DFT results

SnPb3Te4 [No. 221] was studied in r2SCAN+rVV10, where its compression modulus equals 45 GPa.
Within r2SCAN+rVV10, Hf8InSi8Sb4Te4 [Cmmm] is found to have a volume per atom of 21.6 Å³/atom.